DFT results

Within PBE, GeSiTi(001) surface (No. 13) (t$_{film}$ = 9.0 Å) is found to have a density of electronic states g(E) within roughly 0.2 eV on either side of the Fermi level of 0.561 states/eV per atom.
CrMo$_{3}$N$_{4}$ (No. 164) was studied in PET-OMat-S (machine-learned potential), where its second-order elastic constant C$_{44}$ equals 203.6 GPa, its polycrystalline Poisson's ratio ν (Hill average) equals 0.247, its polycrystalline P-wave velocity equals 8.233 km/s, its transverse sound velocity v$_{t}$ of the polycrystalline aggregate equals 4.770 km/s and its elastic Debye temperature θ$_{D}$ equals 738.9 K.
Within PET-OMAD-S (machine-learned potential), La3YAl8 (P-4m2) is found to have a V/N of 21 Å³/atom.
Within PBEsol, Si incorporated on the As sublattice in As$_{2}$Cu$_{4}$Sr (No. 166) (12.5% Si doping) is found to have a density of electronic states g(E) within roughly 0.4 eV on either side of the Fermi level of 0.271 states/eV per atom.